Calculated properties

According to r2SCAN, ThAuIn (F-43m) has a formation energy of -0.73 eV per atom.
According to PBE, CoCrO4 (Cmcm) has a net magnetic moment of 0.00 μB per atom.